First-principles data

| formula | system | method | remark | ¹⁷O quadrupole coupling constant (C_Q) [MHz] | quadrupolar asymmetry |
|---|---|---|---|---|---|
| a-InGaZnO4 | O atom (bonded to 2 Ga and 1 Zn; 2.81 Å from the defect) at an O vacancy holding one H (charge +1; as H on metal; the missing O was bonded to 1 In and 3 Ga; nearest metals Ga at 2.0 Å, Ga at 2.3 Å, Ga at 2.4 Å, In at 2.5 Å and Ga at 3.7 Å) | r2SCAN | such values missed their lab check; a learned potential made the glass | 5.36 | 0.43 |